compound & symmetry & theory & result \\
\hline
Co$_{3}$Ni$_{3}$Se$_{8}$ & R-3m & DFT-r2SCAN & real part ε$_{1}$ of the complex permittivity for 633 nm light 1.8; imaginary permittivity ε″ at 633 nm 19 \\
MgAg2Ga5 & Pbam & DFT-r2SCAN & shortest Ag–Ga distance 2.70 Å; distance between nearest gallium atoms 2.72 Å; shortest Mg–Ga distance 2.72 Å \\
Ni$_{3}$Ba$_{2}$ & P-3m1 & r2SCAN+rVV10 & L* value 74; a* coordinate in CIELAB color space 0.00; colour coordinate b* -1; CIELAB chroma C* 1 \\
Pd$_{2}$N$_{2}$F$_{3}$ & C2/m & r2SCAN+rVV10 & bulk modulus B$_{0}$ 32 GPa \\
Al$_{6}$GaHf$_{2}$ & C2/m & DFT-r2SCAN & Al 3p electron count per atom (filled states) 2.1; centroid of the occupied Al 3p PDOS (E$_{F}$ = 0) -3.80 eV \\
Ir$_{2}$Sr$_{13}$ & P-1 & DFT-r2SCAN & bulk modulus B$_{0}$ 13 GPa \\
NpCeSbN$_{2}$ & I4mm & DFT-r2SCAN & net magnetization 0.55 μ_B/atom \\
Fe$_{2}$Ag$_{2}$Sr$_{3}$O$_{5}$Se$_{2}$ & I4/mmm & DFT-r2SCAN & elastic constant C$_{11}$ 156 GPa; elastic constant C$_{12}$ 103 GPa; elastic constant C$_{13}$ 58.7 GPa; elastic constant C$_{33}$ 111 GPa; elastic constant C$_{44}$ 47.4 GPa; elastic constant C$_{66}$ 79.7 GPa \\
Zr$_{7}$As$_{2}$P$_{2}$ & Imm2 & DFT-r2SCAN & shortest Zr–P distance 2.63 Å; shortest Zr–As distance 2.74 Å \\
C30H16CuN6O2 & P-1 & r2SCAN+rVV10 & density of states effective mass for electrons 3.5 m_e; N$_{c}$ at 300 K 1.6e+20 cm⁻³; energy of the next same-spin conduction band above the lowest conduction band 1.15 eV; energy separation to the opposite-spin conduction band minimum 0.01 eV; valence-band hole effective mass 1.9 m_e; DOS effective mass m*$_{DOS}$ (holes) 3.0 m_e \\
Nb3Sb(PO4)6 & R3 & DFT-r2SCAN & avg. Bader charge (Nb) 3.02 e; avg. Bader charge (Sb) 2.27 e; avg. Bader charge (P) 3.90 e; avg. Bader charge (O) -1.45 e \\
manganese hexafluorozirconate & C2/m & r2SCAN+U+rVV10 shifted to the HSE06 gap & lowest photon energy with direct absorption coefficient α$_{dir}$ ≥ 1 μm⁻¹ 5.70 eV; theoretical offset of the absorption onset above the band gap 0.22 eV; lowest photon energy with direct absorption coefficient α$_{dir}$ ≥ 10 μm⁻¹ 7.31 eV; linear absorption coefficient (direct transitions, 589 nm) 0.00 per μm; ideal solar cell efficiency for a 0.5 μm thick absorber with direct absorption only 0.0 % \\